diamond cubic Si in Fd-3m / PBEsol / Poisson's ratio (Voigt–Reuss–Hill average): 0.231 / Vickers hardness (empirical model): 9.300 GPa / aggregate compressional wave velocity V$_P$: 8.700 km s⁻¹ / shear sound speed (polycrystalline): 5.149 km s⁻¹ / elastic Debye temperature θ$_D$: 624.8 K; vs experiment: Poisson's ratio 0.22 (diamond, single crystal), Knoop hardness 1150 kgf/mm² (diamond, 300 K), longitudinal speed of sound 9 km/s (anisotropic), transverse speed of sound 5.35 km/s (298 K, isotropic average from elastic moduli), Debye temperature 636 K (diamond, calorimetric, low-temperature limit)